DFT results

## aqueous [TeF4(OH)]⁻, distorted square pyramidal, singlet
ωB97M-V/SMD//B3LYP-D4 with no outer waters results
IAO charge on Te: 2.25 e
average IAO charge per F ligand: -0.70 e
intrinsic atomic orbital (IAO) charge of the hydroxo ligand: -0.47 e
most positive IAO partial charge among the hydrogen atoms: 0.407 e

## [TeO(C2O4)(OH)4]2- in aqueous media, octahedral, singlet, ligand bound by 1 carboxyl O; ligand, in any protonation state: oxalate
ωB97M-V/SMD//B3LYP-D4 with no outer waters results
IAO charge on Te: 2.78 e
IAO charge on the oxalate ligand: -1.59 e
mean IAO charge of the hydroxo ligands: -0.51 e
IAO charge on the oxo ligand: -1.13 e
most positive IAO partial charge among the hydrogen atoms: 0.408 e